Zn3CdS2Se2 (#8) was studied in M06-SX (remark: doubtful: it includes the strain energy of another functional's geometry), where its ΔE_mix vs. Cm Cd2SSe and Cm Zn2SSe equals 9.340 meV per atom.

ZnCd3S2Se2 (#8) was studied in vdW-DF2, where its ΔE_mix vs. Cm Cd2SSe and Cm Zn2SSe equals 13.47 meV per atom.